First-principles data

amorphous In-Ga-Zn oxide (In:Ga:Zn = 3:1:1), O atom (bonded to 3 In; to 4 In without the defect; 3.22 Å from the defect) at an O vacancy holding one H (charge +1; as H on metal; the missing O was bonded to 3 In and 1 Ga; nearest metals Ga at 2.0 Å, In at 2.3 Å, In at 2.4 Å, In at 2.5 Å and In at 2.9 Å) by r2SCAN meta-GGA (remark: not checked against measurements; a learned potential made the glass; without the cell's charged background, about 0.2 eV higher per unit of positive charge; with the core hole its sign may differ) -> initial-state O 1s binding-energy shift (relative to its element's mean in the defect-free film) -0.52 eV, initial-state O 1s binding-energy shift (relative to the same atom without the defect) -0.03 eV
a-InGaZnO4 (cooling rate 3 K/ps), O atom (bonded to 1 In, 1 Ga and 1 Zn; 2.84 Å from the defect) at interstitial H (charge -1; as H on metal; nearest metals Zn at 1.7 Å, Zn at 1.9 Å, In at 2.2 Å, Ga at 2.7 Å and Ga at 3.1 Å) by r2SCAN meta-GGA (remark: not checked against measurements; a learned potential made the glass; usually not the lowest form at this charge; includes a lasting rearrangement of the glass; without the cell's charged background, about 0.2 eV higher per unit of positive charge; with the core hole its sign may differ) -> initial-state O 1s binding-energy shift (relative to its element's mean in the defect-free film) -0.13 eV, initial-state O 1s binding-energy shift (relative to the same atom without the defect) 0.01 eV
amorphous In-Ga-Zn oxide (In:Ga:Zn = 4:2:3), O atom (bonded to 1 In and 2 Zn; to 1 In and 3 Zn without the defect; 3.32 Å from the defect) at an O vacancy (charge +2; the missing O was bonded to 1 In, 1 Ga and 1 Zn; nearest metals Zn at 2.0 Å, Ga at 2.5 Å, In at 2.5 Å, Zn at 3.2 Å and Ga at 3.6 Å) by r2SCAN meta-GGA (remark: not checked against measurements; a learned potential made the glass; without the cell's charged background, about 0.2 eV higher per unit of positive charge; with the core hole its sign may differ) -> initial-state O 1s binding-energy shift (relative to its element's mean in the defect-free film) -0.12 eV, initial-state O 1s binding-energy shift (relative to the same atom without the defect) -0.42 eV
amorphous In-Ga oxide (In:Ga = 1:2), O atom (bonded to 3 Ga; 2.56 Å from the defect) at interstitial H (charge +1; as a hydroxyl; nearest metals Ga at 2.5 Å, Ga at 2.5 Å, Ga at 2.7 Å, Ga at 3.3 Å and Ga at 3.5 Å) by r2SCAN meta-GGA (remark: not checked against measurements; a learned potential made the glass; without the cell's charged background, about 0.2 eV higher per unit of positive charge; with the core hole its sign may differ) -> initial-state O 1s binding-energy shift (relative to its element's mean in the defect-free film) 0.01 eV, initial-state O 1s binding-energy shift (relative to the same atom without the defect) 0.15 eV
amorphous In-Ga oxide (In:Ga = 3:1), O atom (bonded to 4 In; 4.00 Å from the defect) at an O vacancy (charge 0; the missing O was bonded to 1 In and 2 Ga; nearest metals Ga at 1.5 Å, In at 1.9 Å, Ga at 2.4 Å, Ga at 2.7 Å and Ga at 3.5 Å) by r2SCAN meta-GGA (remark: not checked against measurements; a learned potential made the glass; with the core hole its sign may differ) -> initial-state O 1s binding-energy shift (relative to its element's mean in the defect-free film) -0.05 eV, initial-state O 1s binding-energy shift (relative to the same atom without the defect) -0.03 eV
amorphous InGaZnO_x (In/Ga/Zn molar ratio 1/1/2), O atom (bonded to 1 In, 1 Ga and 1 Zn; 2.65 Å from the defect) at an O vacancy (charge +2; the missing O was bonded to 2 In and 2 Zn; nearest metals Zn at 2.0 Å, In at 2.4 Å, In at 2.4 Å, Zn at 3.0 Å and Ga at 3.4 Å) by r2SCAN meta-GGA (remark: not checked against measurements; a learned potential made the glass; includes a lasting rearrangement of the glass; without the cell's charged background, about 0.2 eV higher per unit of positive charge; with the core hole its sign may differ) -> initial-state O 1s binding-energy shift (relative to its element's mean in the defect-free film) 0.58 eV, initial-state O 1s binding-energy shift (relative to the same atom without the defect) 0.22 eV
amorphous InGaZnO_x (In/Ga/Zn molar ratio 1/3/2), O atom (bonded to 1 In, 1 Ga and 1 Zn; to 1 In, 2 Ga and 1 Zn without the defect; 3.87 Å from the defect) at an O vacancy (charge +2; the missing O was bonded to 1 In, 1 Ga and 1 Zn; nearest metals In at 2.2 Å, Ga at 2.5 Å, Zn at 2.7 Å, Zn at 3.0 Å and Ga at 3.8 Å) by r2SCAN meta-GGA (remark: not checked against measurements; a learned potential made the glass; includes a lasting rearrangement of the glass; without the cell's charged background, about 0.2 eV higher per unit of positive charge; with the core hole its sign may differ) -> initial-state O 1s binding-energy shift (relative to its element's mean in the defect-free film) -0.38 eV, initial-state O 1s binding-energy shift (relative to the same atom without the defect) -0.43 eV
amorphous In-Ga-Zn oxide (In:Ga:Zn = 10:1:1), O atom (neighbours In at 2.11 Å (which has 5 O), In at 2.12 Å (6 O), In at 2.14 Å (6 O); 2.59 Å from the defect) at interstitial H (charge -1; as H on metal; nearest metals Zn at 1.8 Å, In at 2.0 Å, In at 2.1 Å, Zn at 3.2 Å and In at 3.3 Å) by r2SCAN meta-GGA (remark: not checked against measurements; a learned potential made the glass; usually not the lowest form at this charge; without the cell's charged background, about 0.2 eV higher per unit of positive charge; with the core hole its sign may differ) -> initial-state O 1s binding-energy shift (relative to its element's mean in the defect-free film) -0.59 eV, initial-state O 1s binding-energy shift (relative to the same atom without the defect) -0.28 eV
amorphous InGaZnO_x (In/Ga/Zn molar ratio 4/1/1), O atom (bonded to 4 In; 3.58 Å from the defect) at an O vacancy holding one H (charge -1; as H on metal; the missing O was bonded to 2 In, 1 Ga and 1 Zn; nearest metals Zn at 1.8 Å, In at 1.8 Å, Zn at 2.5 Å, In at 2.7 Å and In at 3.5 Å) by r2SCAN meta-GGA (remark: not checked against measurements; a learned potential made the glass; it may ionize in a larger cell; metals trap two of the electrons, and in HSE06 such forms are almost never as stable as charge +1; without the cell's charged background, about 0.2 eV higher per unit of positive charge; with the core hole its sign may differ) -> initial-state O 1s binding-energy shift (relative to its element's mean in the defect-free film) -0.20 eV, initial-state O 1s binding-energy shift (relative to the same atom without the defect) 0.11 eV
amorphous InGaZnO_x (In/Ga/Zn molar ratio 5/1/3), O atom (bonded to 2 In, 1 Ga and 1 Zn; 3.90 Å from the defect) at an O vacancy (charge +2; the missing O was bonded to 3 In and 1 Zn; nearest metals In at 2.3 Å, In at 2.3 Å, Zn at 2.6 Å, In at 2.6 Å and In at 3.7 Å) by r2SCAN meta-GGA (remark: not checked against measurements; a learned potential made the glass; without the cell's charged background, about 0.2 eV higher per unit of positive charge; with the core hole its sign may differ) -> initial-state O 1s binding-energy shift (relative to its element's mean in the defect-free film) 0.33 eV, initial-state O 1s binding-energy shift (relative to the same atom without the defect) 0.46 eV
amorphous-phase In2O3, O atom (bonded to 4 In; 3.66 Å from the defect) at interstitial H (charge -1; as a hydroxyl; nearest metals In at 2.9 Å, In at 2.9 Å, In at 2.9 Å, In at 3.0 Å and In at 3.0 Å) by r2SCAN meta-GGA (remark: not checked against measurements; a learned potential made the glass; it may ionize in a larger cell; metals trap two of the electrons, and in HSE06 such forms are almost never as stable as charge +1; includes a lasting rearrangement of the glass; without the cell's charged background, about 0.2 eV higher per unit of positive charge; with the core hole its sign may differ) -> initial-state O 1s binding-energy shift (relative to its element's mean in the defect-free film) 0.23 eV, initial-state O 1s binding-energy shift (relative to the same atom without the defect) 0.18 eV
amorphous In-Ga-Zn oxide (In:Ga:Zn = 2:1:1), O atom (bonded to 2 In and 1 Zn; 3.03 Å from the defect) at an O vacancy holding one H (charge -1; as H on metal; the missing O was bonded to 4 In; nearest metals In at 1.9 Å, In at 2.4 Å, In at 2.7 Å, In at 2.9 Å and In at 3.5 Å) by r2SCAN meta-GGA (remark: not checked against measurements; a learned potential made the glass; it may ionize in a larger cell; metals trap two of the electrons, and in HSE06 such forms are almost never as stable as charge +1; without the cell's charged background, about 0.2 eV higher per unit of positive charge; with the core hole its sign may differ) -> initial-state O 1s binding-energy shift (relative to its element's mean in the defect-free film) -0.18 eV, initial-state O 1s binding-energy shift (relative to the same atom without the defect) 0.10 eV
amorphous-phase Ga2O3, O atom (bonded to 3 Ga; 3.74 Å from the defect) at an O vacancy holding two H (charge +2; as one H on metal and a hydroxyl; the missing O was bonded to 3 Ga; nearest metals Ga at 1.8 Å, Ga at 1.9 Å, Ga at 2.4 Å, Ga at 3.1 Å and Ga at 3.5 Å) by r2SCAN meta-GGA (remark: not checked against measurements; a learned potential made the glass; without the cell's charged background, about 0.2 eV higher per unit of positive charge; with the core hole its sign may differ) -> initial-state O 1s binding-energy shift (relative to its element's mean in the defect-free film) 0.44 eV, initial-state O 1s binding-energy shift (relative to the same atom without the defect) -0.08 eV
amorphous InGaZnO_x (In/Ga/Zn molar ratio 3/2/1), O atom (bonded to 1 In, 1 Ga and 1 Zn; 2.53 Å from the defect) at an O vacancy holding two H (charge +2; as one H on metal and a hydroxyl; the missing O was bonded to 2 In and 1 Zn; nearest metals In at 1.9 Å, Zn at 2.3 Å, In at 2.6 Å, Ga at 2.9 Å and Ga at 3.3 Å) by r2SCAN meta-GGA (remark: not checked against measurements; a learned potential made the glass; without the cell's charged background, about 0.2 eV higher per unit of positive charge; with the core hole its sign may differ) -> initial-state O 1s binding-energy shift (relative to its element's mean in the defect-free film) -0.49 eV, initial-state O 1s binding-energy shift (relative to the same atom without the defect) 0.24 eV
amorphous InGaZnO_x (In/Ga/Zn molar ratio 1/4/1), O atom (bonded to 1 In, 2 Ga and 1 Zn; 2.63 Å from the defect) at an O vacancy (charge 0; the missing O was bonded to 1 In and 2 Ga; nearest metals Ga at 1.6 Å, Ga at 1.7 Å, In at 2.0 Å, Ga at 3.0 Å and Ga at 3.3 Å) by r2SCAN meta-GGA (remark: not checked against measurements; a learned potential made the glass; with the core hole its sign may differ) -> initial-state O 1s binding-energy shift (relative to its element's mean in the defect-free film) 0.50 eV, initial-state O 1s binding-energy shift (relative to the same atom without the defect) 0.16 eV
non-crystalline Ga-Zn oxide of metal composition Ga:Zn = 5:1, O atom (bonded to 2 Ga and 1 Zn; 2.78 Å from the defect) at interstitial H (charge -1; as H on metal; nearest metals Ga at 1.6 Å, Ga at 2.1 Å, Ga at 3.0 Å, Ga at 3.1 Å and Zn at 3.3 Å) by r2SCAN meta-GGA (remark: not checked against measurements; a learned potential made the glass; usually not the lowest form at this charge; includes a lasting rearrangement of the glass; without the cell's charged background, about 0.2 eV higher per unit of positive charge; with the core hole its sign may differ) -> initial-state O 1s binding-energy shift (relative to its element's mean in the defect-free film) 0.21 eV, initial-state O 1s binding-energy shift (relative to the same atom without the defect) 0.25 eV
non-crystalline In-Zn oxide of metal composition In:Zn = 1:5, O atom (bonded to 1 In and 3 Zn; 2.60 Å from the defect) at an O vacancy holding two H (charge +2; as one H on metal and a hydroxyl; the missing O was bonded to 3 In; nearest metals In at 2.1 Å, In at 2.2 Å, In at 2.9 Å, Zn at 3.5 Å and In at 3.6 Å) by r2SCAN meta-GGA (remark: not checked against measurements; a learned potential made the glass; without the cell's charged background, about 0.2 eV higher per unit of positive charge; with the core hole its sign may differ) -> initial-state O 1s binding-energy shift (relative to its element's mean in the defect-free film) 0.24 eV, initial-state O 1s binding-energy shift (relative to the same atom without the defect) -0.03 eV
metal-insulator-metal stack (monoclinic HfO2(010), W(110) electrodes, O excess of 5.6 atoms/nm²), model's only O atom bonded to three W and two Hf in the monoclinic HfO2(010) in a stack by PBEsol on r2SCAN geometries (remark: atoms' shifts narrowly missed their lab check; one small model of the interface; the shift's zero is unsure by a few tenths of an eV) -> initial-state O 1s binding-energy shift (relative to the mean line 3 to 5.5 Å from the metal in the monoclinic HfO2(010)) 1.12 eV
amorphous InGaZnO_x (In/Ga/Zn molar ratio 2/1/2), O atom (bonded to 1 In, 1 Ga and 1 Zn; 1.74 Å from the defect) at interstitial H (charge +1; as a hydroxyl; nearest metals Ga at 2.4 Å, In at 2.4 Å, In at 2.7 Å, Zn at 2.8 Å and Zn at 3.0 Å) by r2SCAN meta-GGA (remark: not checked against measurements; a learned potential made the glass; without the cell's charged background, about 0.2 eV higher per unit of positive charge; with the core hole its sign may differ) -> initial-state O 1s binding-energy shift (relative to its element's mean in the defect-free film) -0.02 eV, initial-state O 1s binding-energy shift (relative to the same atom without the defect) 0.47 eV
non-crystalline In-Zn oxide of metal composition In:Zn = 1:1, O atom (bonded to 3 In and 1 Zn; to 4 In without the defect; 3.51 Å from the defect) at interstitial H (charge +1; as a hydroxyl; nearest metals In at 2.5 Å, In at 2.7 Å, In at 2.7 Å, Zn at 2.8 Å and Zn at 2.9 Å) by r2SCAN meta-GGA (remark: not checked against measurements; a learned potential made the glass; includes a lasting rearrangement of the glass; without the cell's charged background, about 0.2 eV higher per unit of positive charge; with the core hole its sign may differ) -> initial-state O 1s binding-energy shift (relative to its element's mean in the defect-free film) -0.39 eV, initial-state O 1s binding-energy shift (relative to the same atom without the defect) 0.07 eV
amorphous InGaZnO_x (In/Ga/Zn molar ratio 1/1/4), O atom (bonded to 2 In and 2 Zn; 1.88 Å from the defect) at interstitial H (charge +1; as a hydroxyl; nearest metals Zn at 2.4 Å, Ga at 2.5 Å, Zn at 2.7 Å, Zn at 2.7 Å and Zn at 2.7 Å) by r2SCAN meta-GGA (remark: not checked against measurements; a learned potential made the glass; includes a lasting rearrangement of the glass; without the cell's charged background, about 0.2 eV higher per unit of positive charge; with the core hole its sign may differ) -> initial-state O 1s binding-energy shift (relative to its element's mean in the defect-free film) 0.22 eV, initial-state O 1s binding-energy shift (relative to the same atom without the defect) 0.27 eV
amorphous In-Ga oxide (In:Ga = 1:1), O atom (bonded to 4 In; 3.09 Å from the defect) at an O vacancy holding one H (charge -1; as H on metal; the missing O was bonded to 3 In and 1 Ga; nearest metals In at 2.0 Å, Ga at 2.1 Å, In at 2.2 Å, In at 2.4 Å and Ga at 3.2 Å) by r2SCAN meta-GGA (remark: not checked against measurements; a learned potential made the glass; it may ionize in a larger cell; metals trap two of the electrons, and in HSE06 such forms are almost never as stable as charge +1; without the cell's charged background, about 0.2 eV higher per unit of positive charge; with the core hole its sign may differ) -> initial-state O 1s binding-energy shift (relative to its element's mean in the defect-free film) 0.22 eV, initial-state O 1s binding-energy shift (relative to the same atom without the defect) 0.05 eV
amorphous InGaZnO_x (In/Ga/Zn molar ratio 2/1/3), O atom (bonded to 2 In and 2 Zn; to 2 In and 1 Zn without the defect; 3.13 Å from the defect) at an O vacancy holding one H (charge +1; as H on metal; the missing O was bonded to 2 In and 2 Zn; nearest metals In at 1.9 Å, Zn at 1.9 Å, In at 2.4 Å, Zn at 2.4 Å and Zn at 3.7 Å) by r2SCAN meta-GGA (remark: not checked against measurements; a learned potential made the glass; without the cell's charged background, about 0.2 eV higher per unit of positive charge; with the core hole its sign may differ) -> initial-state O 1s binding-energy shift (relative to its element's mean in the defect-free film) -0.23 eV, initial-state O 1s binding-energy shift (relative to the same atom without the defect) -0.07 eV
amorphous InGaZnO_x (In/Ga/Zn molar ratio 5/1/6), O atom (bonded to 4 In; 2.68 Å from the defect) at an O vacancy (charge 0; the missing O was bonded to 3 In and 1 Zn; nearest metals In at 1.5 Å, Zn at 1.8 Å, In at 2.3 Å, In at 2.9 Å and Zn at 3.3 Å) by r2SCAN meta-GGA (remark: not checked against measurements; a learned potential made the glass; with the core hole its sign may differ) -> initial-state O 1s binding-energy shift (relative to its element's mean in the defect-free film) 0.15 eV, initial-state O 1s binding-energy shift (relative to the same atom without the defect) -0.02 eV
amorphous InGaZnO_x (In/Ga/Zn molar ratio 3/1/2), O atom (bonded to 4 In; 2.81 Å from the defect) at an O vacancy (charge +2; the missing O was bonded to 3 In and 1 Zn; nearest metals In at 2.4 Å, In at 2.5 Å, In at 2.6 Å, Zn at 2.8 Å and In at 3.5 Å) by r2SCAN meta-GGA (remark: not checked against measurements; a learned potential made the glass; without the cell's charged background, about 0.2 eV higher per unit of positive charge; with the core hole its sign may differ) -> initial-state O 1s binding-energy shift (relative to its element's mean in the defect-free film) 0.04 eV, initial-state O 1s binding-energy shift (relative to the same atom without the defect) 0.29 eV